Computed values

With r2SCAN, we obtain for K3CuH4 (potassium copper hydride) (Pmmn, no. 59) a valence-band separation E_v1 − E_v2 of 0.00 eV.
With r2SCAN, we obtain for GeO6SbTl (P-31c, no. 163) a valence-band separation E_v1 − E_v2 of 0.00 eV.
Calculations on C4H8Br4STe (P-1, no. 2) with r²SCAN+rVV10 yield a valence-band separation E_v1 − E_v2 of 0.01 eV.
Calculations on C14H10 (P2_1, no. 4) with r²SCAN+rVV10 yield a valence-band separation E_v1 − E_v2 of 0.30 eV.
Calculations on RbSe3Si (P-1, no. 2) with r²SCAN+rVV10 yield a valence-band separation E_v1 − E_v2 of 0.11 eV.
With r2SCAN, we obtain for Hg2Pt3O8 (mercury platinum oxide) (R-3m, no. 166) a valence-band separation E_v1 − E_v2 of 0.00 eV.
With r²SCAN+rVV10, we obtain for Rb2KAg3As2 (R-3m) a valence-band separation E_v1 − E_v2 of 0.00 eV.
With r2SCAN, we obtain for O4SbY (P2_1/c, no. 14) a valence-band separation E_v1 − E_v2 of 0.00 eV.